Calculated properties

rutile TiO2 (P42/mnm), Ni on Ti's site, charge +1, spin 1/2, about C1 symmetry, nucleus: Ni with 6 O at 1.85 to 1.89 Å, part of the defect, 1.85 Å from the atom with the most spin by PBEsol on HSE06 geometries (remark: not checked against measurements; this charge is never the stable one; the ground state is unsure) → NQCC of ⁶¹Ni -3.65 MHz